Calculated properties

1. YPt5As [P4/mmm], Sn at the As position (Sn_As), sublattice concentration 1/4: DFT (r2SCAN) lattice constant a 4.091 Å, lattice constant c 7.233 Å, mean distance from the doped site to its 8 nearest neighbours 2.630 Å, change in volume per atom 1.586 %
2. cubic cadmium selenide [F-43m], Bi at the Cd position (Bi_Cd), sublattice concentration 1/16: DFT (r2SCAN) lattice constant a 6.189 Å, mean distance from the doped site to its 4 nearest neighbours 2.848 Å, change in volume per atom 2.764 %
3. YWN2 [Pnma], C substituting for N (next to 3 W and 3 Y), 1 in 16: DFT (r2SCAN) lattice constant a 5.695 Å, lattice constant b 3.209 Å, lattice constant c 10.54 Å, mean distance from the doped site to its 6 nearest neighbours 2.310 Å, change in volume per atom 0.530 %
4. ScGa2Al3N6 [P3m1], S at the N position (S_N) (site 4 of 6), sublattice concentration 1/18: DFT (r2SCAN) lattice constant a 3.216 Å, lattice constant c 15.84 Å, mean distance from the doped site to its 4 nearest neighbours 2.313 Å, change in volume per atom 3.949 %
5. ordered Mg0.8Zn0.2Y [P4/mmm], Ca at the Y position (Ca_Y) (site 2 of 3), doped with 20% calcium: DFT (r2SCAN) lattice constant a 3.722 Å, lattice constant c 19.70 Å, mean distance from the doped site to its 14 nearest neighbours 3.616 Å, change in volume per atom 2.350 %
6. Ti2NbMo3N6 [R3], W substituting for Ti (site 1 of 2), 1 in 8: DFT (r2SCAN) lattice constant a 4.961 Å, lattice constant c 16.90 Å, mean distance from the doped site to its 6 nearest neighbours 2.171 Å, change in volume per atom 0.200 %
7. La5AgPb3 [P63/mcm], Ba substituting for La (14-fold site), 1 in 20: DFT (r2SCAN) lattice constant a 9.847 Å, lattice constant c 7.074 Å, mean distance from the doped site to its 14 nearest neighbours 3.816 Å, change in volume per atom 1.133 %
8. Fe6CoPt [Pmmm], Ru at the Co position (Ru_Co), sublattice concentration 1/4: DFT (r2SCAN) lattice constant a 2.896 Å, lattice constant b 4.150 Å, lattice constant c 8.254 Å, mean distance from the doped site to its 8 nearest neighbours 2.521 Å, change in volume per atom 1.034 %
9. zinc-blende InP [F-43m], Se substituting for In, 1 in 16: DFT (r2SCAN) lattice constant a 5.916 Å, mean distance from the doped site to its 4 nearest neighbours 2.611 Å, change in volume per atom 0.587 %
10. Ti3MoGa2 [P4/mmm]: DFT (r2SCAN) lattice constant a 3.221 Å, lattice constant c 9.101 Å
11. W5Ag [Cmmm]: DFT (r2SCAN) lattice constant a 4.553 Å, lattice constant b 9.329 Å, lattice constant c 4.571 Å, density 17.57 g/cm³, mean distance to the nearest neighbour 2.721 Å, shortest distance between two atoms 2.677 Å
12. ZnV2O4 [Fd-3m]: DFT (PBEsol) (remark: not the ground state) lattice constant a 8.323 Å [expt.: a = 8.41 Å (spinel)]
13. Hf3Pd2In3 [P-62m]: DFT (r2SCAN) lattice constant a 7.458 Å, lattice constant c 3.310 Å, density 11.38 g/cm³, mean distance to the nearest neighbour 2.842 Å, shortest distance between two atoms 2.792 Å
14. Ni4Au3 [I4/mmm]: DFT (r2SCAN) lattice constant a 2.778 Å, lattice constant c 24.66 Å, density 14.41 g/cm³, mean distance to the nearest neighbour 2.518 Å, shortest distance between two atoms 2.391 Å
15. Hf2Ti2CN3 [P4/mmm]: DFT (r2SCAN) lattice constant a 4.413 Å, lattice constant c 4.432 Å
16. Ga3Al4BN8 [Cm]: DFT (r2SCAN) lattice constant a 9.923 Å, lattice constant b 6.138 Å, lattice constant c 7.271 Å
17. Mg3BN3 [P4/mmm], Mn substituting for B, 1 in 8: DFT (r2SCAN) lattice constant a 3.093 Å, lattice constant c 7.850 Å, mean distance from the doped site to its 2 nearest neighbours 1.703 Å, change in volume per atom 0.618 %
18. Al3P2As [Cmc21]: DFT (r2SCAN) lattice constant a 3.913 Å, lattice constant b 20.33 Å, lattice constant c 6.428 Å
19. Ni7GeSb2P2 [I4/mmm], As at the Ge position (As_Ge), sublattice concentration 1/4: DFT (r2SCAN) lattice constant a 3.574 Å, lattice constant c 27.19 Å, mean distance from the doped site to its 12 nearest neighbours 2.527 Å, change in volume per atom 0.143 %
20. YRh2Ga2 [Cmme], Al substituting for Ga (4-fold site), 1 in 12: DFT (r2SCAN) lattice constant a 5.985 Å, lattice constant b 5.985 Å, lattice constant c 9.900 Å, mean distance from the doped site to its 4 nearest neighbours 2.456 Å, change in volume per atom -0.047 %
21. Nb2MoCrN4 [Pm]: DFT (r2SCAN) lattice constant a 5.003 Å, lattice constant b 2.913 Å, lattice constant c 11.15 Å
22. LaPtAs [P63/mmc], Al at the As position (Al_As), sublattice concentration 1/12: DFT (r2SCAN) lattice constant a 4.388 Å, lattice constant c 16.25 Å, mean distance from the doped site to its 3 nearest neighbours 2.433 Å, change in volume per atom 0.254 %
23. beta-Sr2SiO4 [P21/c], Ag substituting for Si, 1 in 4: DFT (r2SCAN) lattice constant a 5.777 Å, lattice constant b 7.130 Å, lattice constant c 11.07 Å, mean distance from the doped site to its 4 nearest neighbours 2.059 Å, change in volume per atom 3.956 %
24. La2Ir3Ga [R-3m]: DFT (r2SCAN) lattice constant a 5.707 Å, lattice constant c 12.22 Å